Crystal	Symmetry	System	Method	Result
W2MoVTe8	P3m1	neutral Te vacancy (site 2 of 8), 36-atom cell	PBEsol+DMFT	largest lasting moment of a d shell in the paramagnet 1.397 μB; largest instantaneous moment of a d shell 2.270 μB
V2CrCo(110) surface	P4/mmm, #123	6.1 Å thick film	PBEsol+DMFT	largest lasting moment of a d shell in the paramagnet 1.003 μB; largest instantaneous moment of a d shell 2.312 μB; mass enhancement of the quasiparticles 1.712